Calculated properties

formula & space group & case & method & remark & result & expt. \\
\hline
BiSb$_{3}$Se$_{6}$ & #160 & +1.5% shear strain between [1-100] and [0001] & PBE+D3(BJ) & - & mean NN distance 2.844 angstrom; distance from selenium to the closest atom in its first coordination shell 2.798 angstrom; largest Se–ligand distance in the first coordination shell 3.060 angstrom & - \\
In$_{3}$Al$_{2}$As$_{3}$Bi$_{2}$ & #8 & on the lattice of In3Al2As3Sb2 & PBE & - & mean NN distance 2.624 angstrom; average Bi-site bond length (4 nearest neighbors) 2.780 angstrom & - \\
K$_{5}$AgS$_{3}$ & #189 & on the lattice of K5AgSe3 & PBEsol & - & mean NN distance 2.909 angstrom; avg. 1NN shell distance (S site) 2.509 angstrom & - \\
Zr$_{4}$Si$_{3}$Ge & #10 & on the lattice of Ti4Si3Ge & PBE & - & mean NN distance 2.624 angstrom; average Zr-site bond length (12 nearest neighbors) 2.789 angstrom & - \\
Au & Fm-3m & - & LDA & doubtful & mean NN distance 2.880 angstrom; length of lattice vector a 4.073 angstrom; average Au-site bond length (12 nearest neighbors) 2.880 angstrom & a = 4.078 Å (fcc, 298 K) \\
GeSi2O6 & C2 & +2% uniaxial strain along [001], other dimensions held & PBEsol & - & mean NN distance 1.640 angstrom; distance from germanium to the closest atom in its first coordination shell 1.743 angstrom; largest Ge–ligand distance in the first coordination shell 1.747 angstrom & - \\
rhombohedral BiAlO3 & R3c & on the lattice of BiFeO3 & PBEsol & - & mean NN distance 1.985 angstrom; average Al-site bond length (6 nearest neighbors) 1.954 angstrom & - \\
TiPt$_{2}$Se$_{6}$ & #164 & +2.4% biaxial strain in the (0001) plane, other dimensions held & PBE+D3(BJ) & - & mean NN distance 2.557 angstrom; distance from titanium to the closest atom in its first coordination shell 2.615 angstrom; largest Ti–ligand distance in the first coordination shell 2.615 angstrom & - \\
Li$_{2}$BiNbO$_{6}$ & #146 & +1.5% uniaxial strain along [0001], other dimensions held & PBEsol & - & mean NN distance 1.977 angstrom; distance from oxygen to the closest atom in its first coordination shell 1.930 angstrom; largest O–ligand distance in the first coordination shell 2.369 angstrom & - \\
Ga5P2As2Sb & R3m & -2.4% biaxial strain in the (10-10) plane, other dimensions held & PBE & - & mean NN distance 2.405 angstrom; distance from antimony to the closest atom in its first coordination shell 2.546 angstrom; largest Sb–ligand distance in the first coordination shell 2.626 angstrom & - \\
Pt$_{10}$Tl$_{2}$AsP & #47 & -2.4% uniaxial strain along [100], other dimensions held & PBEsol & - & mean NN distance 2.527 angstrom; distance from platinum to the closest atom in its first coordination shell 2.399 angstrom; largest Pt–ligand distance in the first coordination shell 2.941 angstrom & - \\
Ge$_{4}$SSe$_{3}$ & #6 & +1% biaxial strain in the (001) plane, other dimensions held & rev-vdW-DF2 & - & mean NN distance 2.540 angstrom; distance from germanium to the closest atom in its first coordination shell 2.431 angstrom; largest Ge–ligand distance in the first coordination shell 2.611 angstrom & - \\
La$_{2}$RuAlO$_{6}$ & #123 & - & PBE & - & mean NN distance 2.066 angstrom; c 3.839 angstrom & - \\
SnPtS$_{2}$Se$_{2}$ & #156 & +2.25% shear strain between [11-20] and [0001] & rev-vdW-DF2 & - & mean NN distance 2.552 angstrom; distance from tin to the closest atom in its first coordination shell 2.609 angstrom; largest Sn–ligand distance in the first coordination shell 2.705 angstrom & - \\
GeSi$_{3}$O$_{8}$ & #12 & +2% uniaxial strain along [001], other dimensions held & LDA & - & mean NN distance 1.775 angstrom; distance from silicon to the closest atom in its first coordination shell 1.760 angstrom; largest Si–ligand distance in the first coordination shell 1.853 angstrom & - \\
Sr$_{2}$FeCuO$_{6}$ & #225 & +2.4% uniaxial strain along [111], other dimensions held & PBEsol & - & mean NN distance 2.042 angstrom; distance from strontium to the closest atom in its first coordination shell 2.692 angstrom; largest Sr–ligand distance in the first coordination shell 2.745 angstrom & - \\